Calculated properties

Q: What does DFT (r2SCAN) give for ZnAgIrMg (F-43m)?
A: The D(E<sub>F</sub>) is 0.32 per eV per atom.

Q: What does DFT (r2SCAN) give for ZnPt<sub>5</sub>Pd<sub>4</sub> (P4/mmm)?
A: The D(E<sub>F</sub>) is 1.44 per eV per atom.

Q: What does DFT (r2SCAN) give for Ga<sub>2</sub>ZnSr<sub>4</sub> (I4/mmm)?
A: The D(E<sub>F</sub>) is 0.57 per eV per atom.

Q: What does DFT (r2SCAN) give for RuSc<sub>5</sub> (C2/m)?
A: The D(E<sub>F</sub>) is 0.77 per eV per atom.

Task: estimate the DFT (r2SCAN) result for TiZr<sub>2</sub>MnS<sub>6</sub> (R3).
Answer: D(E<sub>F</sub>) 0.19 per eV per atom

Task: estimate the DFT (r2SCAN) result for BiSn<sub>5</sub>Y<sub>8</sub> (I-4).
Answer: D(E<sub>F</sub>) 0.65 per eV per atom

Q: What does DFT (r2SCAN) give for Ga<sub>2</sub>Ni<sub>2</sub>Mn (P-3m1)?
A: The D(E<sub>F</sub>) is 0.40 per eV per atom.

Q: What does r2SCAN+rVV10 give for Bi<sub>3</sub>Pt<sub>2</sub>Ca<sub>3</sub> (Cmcm)?
A: The D(E<sub>F</sub>) is 0.31 per eV per atom.

Q: What does DFT (r2SCAN) give for Pt<sub>8</sub>RhNi<sub>2</sub> (C2/m)?
A: The D(E<sub>F</sub>) is 1.07 per eV per atom.

Q: What does DFT (r2SCAN) give for Zr3NbCu2 (P4/mmm)?
A: The D(E<sub>F</sub>) is 1.00 per eV per atom.

Task: estimate the r2SCAN+rVV10 result for Sn<sub>2</sub>MgSb<sub>2</sub> (Cmc2<sub>1</sub>).
Answer: D(E<sub>F</sub>) 0.21 per eV per atom

Q: What does DFT (r2SCAN) give for NbSc<sub>4</sub>N<sub>5</sub> (Immm)?
A: The D(E<sub>F</sub>) is 0.19 per eV per atom.

Q: What does DFT (r2SCAN) give for Sr5Ir2Zn5 (C2/m)?
A: The D(E<sub>F</sub>) is 0.49 per eV per atom.

Q: What does DFT (r2SCAN) give for Sc2HfRu3 (P-3m1)?
A: The D(E<sub>F</sub>) is 0.55 per eV per atom.

Q: What does DFT (r2SCAN) give for Mg3NiPd2In3 (P-62m)?
A: The D(E<sub>F</sub>) is 0.35 per eV per atom.

Q: What does DFT (r2SCAN) give for SnAgRh<sub>2</sub> (Fm-3m)?
A: The D(E<sub>F</sub>) is 0.40 per eV per atom.

Q: What does DFT (r2SCAN) give for CuPd<sub>6</sub>Ta (P4/mmm)?
A: The D(E<sub>F</sub>) is 0.66 per eV per atom.

Q: What does DFT (r2SCAN) give for Pd<sub>8</sub>ZrMg<sub>2</sub> (C2/m)?
A: The D(E<sub>F</sub>) is 0.51 per eV per atom.

Q: What does r2SCAN+rVV10 give for Bi<sub>2</sub>Ir (P2<sub>1</sub>/c)?
A: The D(E<sub>F</sub>) is 0.071 per eV per atom.

Q: What does DFT (r2SCAN) give for Ag<sub>4</sub>RhY<sub>5</sub> (P4/mmm)?
A: The D(E<sub>F</sub>) is 0.63 per eV per atom.

Q: What does DFT (r2SCAN) give for SnAu<sub>2</sub>Sc (Cmcm)?
A: The D(E<sub>F</sub>) is 0.27 per eV per atom.

Task: estimate the DFT (r2SCAN) result for Sn<sub>4</sub>IrNi<sub>2</sub> (R-3m).
Answer: D(E<sub>F</sub>) 0.37 per eV per atom

Task: estimate the DFT (r2SCAN) result for Bi<sub>2</sub>Sc<sub>4</sub>O (I4/mmm).
Answer: D(E<sub>F</sub>) 0.52 per eV per atom

Task: estimate the DFT (r2SCAN) result for Ir<sub>3</sub>VHf<sub>2</sub> (R-3m).
Answer: D(E<sub>F</sub>) 0.78 per eV per atom

Q: What does DFT (r2SCAN) give for CaMg6Al (Amm2)?
A: The D(E<sub>F</sub>) is 0.45 per eV per atom.

Task: estimate the r2SCAN+rVV10 result for Bi<sub>2</sub>PtSr (Cmcm).
Answer: D(E<sub>F</sub>) 0.32 per eV per atom

Task: estimate the DFT (r2SCAN) result for InAuPtSc (F-43m).
Answer: D(E<sub>F</sub>) 0.45 per eV per atom

Q: What does DFT (r2SCAN) give for Al<sub>3</sub>RhNi<sub>2</sub> (P4/mmm)?
A: The D(E<sub>F</sub>) is 0.37 per eV per atom.

Task: estimate the r2SCAN+rVV10 result for Y7PdSe5 (Cmcm).
Answer: D(E<sub>F</sub>) 0.44 per eV per atom

Task: estimate the DFT (r2SCAN) result for Cr<sub>2</sub>ScTl<sub>3</sub>Se<sub>6</sub> (C2/m).
Answer: D(E<sub>F</sub>) 0.039 per eV per atom

Task: estimate the DFT (r2SCAN) result for V<sub>8</sub>Zr<sub>3</sub>Hf (R3m).
Answer: D(E<sub>F</sub>) 1.46 per eV per atom

Q: What does r2SCAN+rVV10 give for Hf<sub>3</sub>MnSe<sub>8</sub> (R-3m)?
A: The D(E<sub>F</sub>) is 0.16 per eV per atom.